Computed values

r2SCAN+rVV10 gives one Cl atom on free-standing monolayer 1H-WS2 with two S vacancies, one in each face and as close as they can be (remark: r2SCAN+rVV10 missed the one such barrier measured; bonds of the sheet break open) an energy relative to the free atom (at the transition state for passing through) of 0.70 eV, an energy relative to ½ Cl2 (at the transition state for passing through) of 1.99 eV and an energy relative to an adatom on the pristine sheet (at the transition state for passing through) of 1.49 eV.